rev-vdW-DF2 gives BaPbBr in R-3m a VRH shear modulus G of 11.71 GPa, a modulus of elasticity (Hill average) of 30.89 GPa, an elastic modulus C11 of 45.36 GPa, an elastic modulus C12 of 26.87 GPa, an elastic modulus C13 of 21.25 GPa and an elastic modulus C33 of 32.81 GPa.
vdW-DF-cx gives trigonal ordered SnS1.5Se0.25Te0.25 in #156 (on the lattice of Zr4S6SeTe) a density of states within about 0.4 eV of the Fermi energy of 0.171 states/eV per atom.
PBEsol predicts that trigonal niobium molybdenum indium carbide NbMoInC in #164 has a bulk modulus B of 177 GPa.
PBEsol gives CrMnAl2 in P4/mmm a polycrystalline P-wave velocity of 6.711 km s⁻¹, a shear sound speed (polycrystalline) of 3.558 km s⁻¹ and a θD from elastic constants of 504.8 K.
optB86b-vdW gives tetragonal Ti4CoAu8Al3 intermetallic in #123 (at 8 GPa) a density of states within about 0.4 eV of the Fermi energy of 0.834 states/eV per atom, a spin polarisation in the vicinity of the Fermi level of -18.78 % and a highest spin magnetic moment among all atomic sites of 1.492 μ_B.
HISS predicts that tetragonal TaCo2Ni intermetallic in #119 has a calculated band gap of 0.00 eV.
r2SCAN gives trigonal MnAcTeO6 in #163 (remark: doubtful: the average over energy may be far from the value at the Fermi level itself, and can even change the other way) a density of states within about 0.4 eV of the Fermi energy of 0.272 states/eV per atom.
r2SCAN+D3(BJ)+SOC gives pyrite PtN2 (+1.6% biaxial strain in the (001) plane) a hole effective mass (harmonic mean over directions) of 0.281 m_0, a strain energy per atom of 12.06 meV atom⁻¹ and a half-trace of the in-plane stress tensor (compression negative) of 12.51 GPa.
PBEsol gives rhombohedral nickel molybdenum chloride NiMoCl6 in #148 a density of states within about 0.2 eV of the Fermi energy of 0.446 states/eV per atom, a VRH shear modulus G of 28.82 GPa, a modulus of elasticity (Hill average) of 69.19 GPa, an elastic modulus C11 of 66.85 GPa, an elastic modulus C12 of 12.32 GPa and an elastic modulus C13 of 25.96 GPa.
LDA gives ScZr8 in P6/mmm a density of states within about 0.2 eV of the Fermi energy of 0.771 states/eV per atom.
PET-MAD-S 1.6 (machine-learned potential) gives rhombohedral Ga7P2Bi2Sb3 in #160 (at 2 GPa) a V/N of 26.3 Å3/atom.
PBEsol gives Co2PtNi in Amm2 (-3% biaxial strain in the (100) plane) (remark: doubtful) a lattice strain Δd/d0 of the (100) planes of 2.209 %.
GFN1-xTB (tight binding) gives orthorhombic ordered NbW0.5Mo0.5Se4 in #25 (+0.75% uniaxial strain along [100]) (remark: doubtful: it relaxed to a cell whose proportions differ from the given one's by over 8%) a V/N of 18.6 Å3/atom.
HSE06 predicts that HgMoF6 in Fm-3m (remark: doubtful: it includes the strain energy of another functional's geometry) has an enthalpy of formation of -2.16 eV/atom.
EV93 gives InMn2Rh3 in P4/mmm (-1.6% uniaxial strain along [001]) a density of states within about 0.2 eV of the Fermi energy of 0.646 states/eV per atom, a spin polarisation in the vicinity of the Fermi level of 70.12 % and a highest spin magnetic moment among all atomic sites of 3.539 μ_B.
MACE-MPA-0 (machine-learned potential) gives trigonal sodium lithium iron hydride Na2LiFeH6 in #164 a VRH shear modulus G of 14.92 GPa, a modulus of elasticity (Hill average) of 38.29 GPa, an elastic modulus C11 of 62.87 GPa, an elastic modulus C12 of 18.96 GPa, an elastic modulus C13 of 3.15 GPa and an elastic modulus C33 of 89.31 GPa.